Calculations on IrB [P-6m2] with PBEsol yield a density of electronic states g(E) within roughly 0.2 eV on either side of the Fermi level of 0.398 states/eV per atom and an avg. Fermi velocity vF of 4.269 10⁵ m/s.
Calculations on the (110) facet of W5Ta3 [P4/mmm] (6.8 Å slab) with HISS yield a density of electronic states g(E) within roughly 0.2 eV on either side of the Fermi level of 0.718 states/eV per atom.